First-principles data

ωB97X-D3(BJ) predicts that gaseous Ti(OMe)3(SMe) (name: (methanethiolato)trimethoxotitanium) has a ZPVE of 4.498 eV.
r2SCAN gives Rh self-diffusion along the coincidence interface of Rh(111) with N-terminated WC-type TaN(0001) (lattices matched 16:13 by surface cells, in-plane rotation 13.9°, TaN lattice strained to fit by 1.5% and 1.5%) (remark: this method missed its lab check; an idealized interface; may depend on the cell's width) a change in diffusion activation energy from bulk to boundary (direction of lowest activation energy) of -1.86 eV.
PBEsol gives a single Mo adatom on Pt(1 ML, pseudomorphic)/Ir(111) (remark: not checked against measurements; functionals disagree on its spin; the added element's arrangement is assumed) a lowest-barrier direction's hop activation energy of 0.219 eV.
optB88-vdW//rev-vdW-DF2 predicts that the CH2CH2CH2CHCH ring adsorbed on the silicon-terminated (10-11) face of hexagonal MoSi2 (remark: the same calculation in rev-vdW-DF2 missed its lab check on binding energies) has a harmonic Gibbs free energy of adsorption at 10 Pa and 200 °C of -0.06 eV, a harmonic Gibbs free energy of adsorption at 10 Pa and 300 °C of 0.22 eV and a harmonic Gibbs free energy of adsorption at 10 Pa and 400 °C of 0.50 eV.
r2SCAN-D4//PBE0-D3(BJ) gives the gas-phase reaction Rh(Me-amd)(C2H4)2 + H2 → RhH(C2H4)2 + HMe-amd (Me-amd: N,N'-dimethylacetamidinato) (remark: not checked against measurements; the saddle lies below the separated products; oxidative addition wasn't searched) a HTS − ΣH(separated reactants) at 298 K, one step of 59.2 kJ/mol.
CCSD(T)//ωB97X-D3(BJ) predicts that the gas-phase dissociative ionization e⁻ + WOBr2 → WOBr + Br⁺ + 2 e⁻ (remark: not checked against measurements; some of this molecule's thresholds have a large triples correction; a ground state's spin is unsure) has a 0 K thermochemical limit for the reaction of 15.65 eV.
HSE06 on r2SCAN geometries predicts that a Ga atom (bonded to 5 O at 1.86 to 2.08 Å) in amorphous InGaZnO4 (cooled at 3 K/ps) (defect-free, quenched sample 7) (remark: such values missed their lab check; a learned potential made the glass) has a C_Q(⁷¹Ga) of 20.1 MHz.
HSE06 on r2SCAN+rVV10 geometries gives GaN:In (33.3 cat%), layered hexagonal structure with the layers fixed flat (film constrained in plane to the (0001) net of the wurtzite phase, equibiaxial strain -1%, alloy modeled by one Ga32In16N48 SQS) (remark: not checked against measurements) an energy relative to the wurtzite film of 563.1 meV per formula unit.